the reaction C2* → 2 C* on Si-terminated tetragonal WSi2(112) | r²SCAN+rVV10//rev-vdW-DF2 (remark: not checked against measurements; the surface itself rearranges) | energy change of the surface reaction, each species adsorbed on its own: 0.32 eV
ZnF₂(110) slab, reaction Zn* + 2 F* + 2 C2H6(g) → Zn vacancy + Zn(C2H5)2(g) + 2 HF(g) at a top Zn atom (originally bonded to 5 F), 1.65 nm^2 surface supercell | RPBE//r²SCAN+rVV10 (remark: r2SCAN+rVV10 missed its lab check on which materials etch) | energy change of the overall reaction per etched atom: 3.78 eV
P + Co system (two neutral atoms in free space), lowest-energy state found, ratio of the interatomic potential to the unscreened nuclear repulsion | scalar-relativistic r²SCAN (remark: not checked against measurements; r2SCAN's free Co atom has a configuration that isn't the lowest in CCSD(T)) | interatomic screening function at 0.8 Å separation: 0.0210 | interatomic screening function at 0.9 Å separation: 0.0136 | interatomic screening function at 1 Å separation: 0.00897 | interatomic screening function at 1.1 Å separation: 0.00604 | interatomic screening function at 1.2 Å separation: 0.00399 | interatomic screening function at 1.3 Å separation: 0.00246
beta-silicon nitride (P6₃/m, No. 176), P substituting for N (PN), N sublattice position coordinated by 3 Si atoms, mean separation 1.74 Å, total spin magnetization 1 μB (charge state -1), 0 μB (charge state -2), metastable state of the -2 defect | r2SCAN (remark: one charge is never the lowest (negative U); such energies were too low in their lab check) | vertical photoionization energy for electron emission from charge state -2: 2.33 eV | E_em for hole capture at q = -2 (vertical, if radiative): 2.66 eV